Formula & Space group & Method & Product λ⟨ω²⟩ of EPC constant and mean square phonon frequency in r2SCAN, with any SOC correction [meV²] & Allen–Dynes logarithmic average frequency [meV] \\
\hline
Y3AlN & Pm-3m & r2SCAN meta-GGA & 160 & 20.7 \\